formula & system & functional & remark & ⁶⁷Zn NQCC (C_Q) [MHz] & electric field gradient asymmetry parameter \\
\hline
low-density a-InGaZnO$_4$ (ρ = 5.53 g/cm³) & Zn atom (bonded to 4 O at 1.90 to 2.06 Å), no defects, quench #5 & DFT (r2SCAN) & such values missed their lab check; a learned potential made the glass & -21.4 & 0.77 \\